DFT results

crystal; space group; theory; result
Ca2Pt3Al9; C2/c, no. 15; r2SCAN; "⟨q_Bader⟩(Ca) 1.27 e; ⟨q_Bader⟩(Pt) -4.60 e; ⟨q_Bader⟩(Al) 1.25 e"
RhGeSe4; C2/m, no. 12; r2SCAN+rVV10; "principal component of the electric field gradient at the rhodium site 2.63 ×10²¹ V/m²; electric field gradient asymmetry η at the rhodium nucleus 0.87; principal component of the electric field gradient at the germanium site -4.08 ×10²¹ V/m²; electric field gradient asymmetry η at the germanium nucleus 0.58; magnitude of the Ge quadrupole coupling constant 19.4 MHz; highest Ge NQR frequency 3.14 MHz"